Compound  System  Theory  Remark  Isotropic ²⁷Al hyperfine coupling a [MHz]  Axial ²⁷Al hyperfine coupling b (A∥ = a + 2b) [MHz]
sapphire (aluminum(III) oxide)  magnesium incorporated on the aluminum sublattice complexed with silicon incorporated on the aluminum sublattice, charge +1, spin 1/2, about C1 symmetry, nucleus: Al with 6 O at 1.85 to 1.95 Å, 1.94 Å from the atom with the most spin  DD-PBE0 on HSE06 geometries  the isotropic part lacks core polarization  -15.5  1.03
AlN (aluminium nitride)  sulfur incorporated on the nitrogen sublattice complexed with zinc incorporated on the aluminum sublattice, charge +1, spin 1/2, about Cs symmetry, nucleus: Al with 4 N at 1.89 to 1.91 Å, 1.91 Å from the atom with the most spin  DD-PBE0 on HSE06 geometries  the isotropic part lacks core polarization  -21.8  0.63